Calculated properties

## ZnTe (F-43m) with Sb on 1.56% of the Te sites (2.8×10²⁰ cm⁻³), periodic array of neutral dopants, at the undoped r2SCAN+rVV10 lattice
DFT (r2SCAN) results
remark: not checked against measurements
average linear lattice strain if the cell were allowed to relax: -0.017 %
fractional lattice constant change divided by dopant number density: -0.60 Å^3
calculated lattice-strain contribution to the doping-induced band gap change: 0.003 eV

## ZnTe (F-43m) with I on 6.25% of the Te sites (1.1×10²¹ cm⁻³), periodic array of neutral dopants, at the undoped r2SCAN+rVV10 lattice
DFT (r2SCAN) results
remark: not checked against measurements; rough, as the carriers share unlike valleys
average linear lattice strain if the cell were allowed to relax: 0.580 %
fractional lattice constant change divided by dopant number density: 5.22 Å^3
calculated lattice-strain contribution to the doping-induced band gap change: -0.089 eV

## 2H-MoSe2 (P63/mmc) substitutionally doped with technetium to 6.7×10²⁰ cm⁻³ (4.17% of the molybdenum sites), bulk layered crystal, periodic array of neutral dopants, at the undoped r2SCAN+rVV10 lattice, site symmetry mm2
r²SCAN+rVV10 results
remark: not checked against measurements; another form is close in energy, and other methods may prefer it
average linear lattice strain if the cell were allowed to relax: -0.003 %
strain along the c axis if the cell were allowed to relax: -0.065 %
stress-free strain perpendicular to c: 0.028 %
fractional lattice constant change divided by dopant number density: -0.05 Å^3
calculated lattice-strain contribution to the doping-induced band gap change: -0.004 eV

## BP (F-43m) with Ge on 6.25% of the B sites (2.7×10²¹ cm⁻³), periodic array of neutral dopants, at the undoped r2SCAN lattice
DFT (r2SCAN) results
remark: not checked against measurements
average linear lattice strain if the cell were allowed to relax: 1.218 %
fractional lattice constant change divided by dopant number density: 4.55 Å^3
calculated lattice-strain contribution to the doping-induced band gap change: 0.050 eV

## 3C-SiC (F-43m) with Mg on 1.56% of the Si sites (7.6×10²⁰ cm⁻³), periodic array of neutral dopants, at the undoped r2SCAN lattice
DFT (r2SCAN) results
remark: not checked against measurements
average linear lattice strain if the cell were allowed to relax: 0.183 %
fractional lattice constant change divided by dopant number density: 2.42 Å^3
calculated lattice-strain contribution to the doping-induced band gap change: 0.004 eV

## In2O3 (Ia-3) with H on 1.04% of the O sites (4.8×10²⁰ cm⁻³), periodic array of neutral dopants, at the undoped r2SCAN lattice
DFT (r2SCAN) results
remark: not checked against measurements
average linear lattice strain if the cell were allowed to relax: 0.087 %
fractional lattice constant change divided by dopant number density: 1.83 Å^3
calculated lattice-strain contribution to the doping-induced band gap change: -0.015 eV

## 2H-WSe2 (P63/mmc) substitutionally doped with manganese to 6.7×10²⁰ cm⁻³ (4.17% of the tungsten sites), bulk layered crystal, periodic array of neutral dopants, at the undoped r2SCAN+rVV10 lattice, site symmetry mm2
r²SCAN+rVV10 results
remark: not checked against measurements; another form is close in energy, and other methods may prefer it
average linear lattice strain if the cell were allowed to relax: -0.020 %
strain along the c axis if the cell were allowed to relax: -0.171 %
stress-free strain perpendicular to c: 0.056 %
fractional lattice constant change divided by dopant number density: -0.29 Å^3
calculated lattice-strain contribution to the doping-induced band gap change: -0.009 eV

## 4H-SiC (P63mc) with Be on 2.78% of the C sites (1.3×10²¹ cm⁻³), periodic array of neutral dopants, site beside 4 Si (quasi-cubic), at the undoped r2SCAN lattice, site symmetry 3m
DFT (r2SCAN) results
remark: not checked against measurements; another form is close in energy, and other methods may prefer it
average linear lattice strain if the cell were allowed to relax: 0.419 %
strain along the c axis if the cell were allowed to relax: 0.681 %
stress-free strain perpendicular to c: 0.288 %
fractional lattice constant change divided by dopant number density: 3.12 Å^3
calculated lattice-strain contribution to the doping-induced band gap change: -0.019 eV

## tin-doped cubic BN (space group F-43m), 1.56% B-site substitution, 1.3×10²¹ cm⁻³, neutral dopants arranged periodically, cell fixed to the undoped r2SCAN cell
DFT (r2SCAN) results
remark: not checked against measurements
average linear lattice strain if the cell were allowed to relax: 0.741 %
fractional lattice constant change divided by dopant number density: 5.57 Å^3
calculated lattice-strain contribution to the doping-induced band gap change: -0.029 eV

## 4H-SiC (P63mc) with Be on 2.78% of the Si sites (1.3×10²¹ cm⁻³), periodic array of neutral dopants, site beside 4 C (hexagonal), at the undoped r2SCAN lattice, site symmetry 3m
DFT (r2SCAN) results
remark: not checked against measurements; another form is close in energy, and other methods may prefer it
average linear lattice strain if the cell were allowed to relax: -0.041 %
strain along the c axis if the cell were allowed to relax: 0.110 %
stress-free strain perpendicular to c: -0.117 %
fractional lattice constant change divided by dopant number density: -0.30 Å^3
calculated lattice-strain contribution to the doping-induced band gap change: -0.012 eV

## Ga-site-doped GaP (F-43m) with 7.7×10²⁰ Zn atoms per cm³ (3.12% of that sublattice), neutral dopants arranged periodically, cell fixed to the undoped r2SCAN cell
DFT (r2SCAN) results
remark: not checked against measurements
average linear lattice strain if the cell were allowed to relax: -0.037 %
fractional lattice constant change divided by dopant number density: -0.48 Å^3
calculated lattice-strain contribution to the doping-induced band gap change: -0.002 eV

## zirconium-doped cubic SrTiO3 (space group Pm-3m), 12.5% Ti-site substitution, 2.1×10²¹ cm⁻³, neutral dopants arranged periodically, cell fixed to the undoped r2SCAN cell
DFT (r2SCAN) results
remark: not checked against measurements; forms that distort the whole host were lower
average linear lattice strain if the cell were allowed to relax: 0.821 %
fractional lattice constant change divided by dopant number density: 3.91 Å^3
calculated lattice-strain contribution to the doping-induced band gap change: -0.055 eV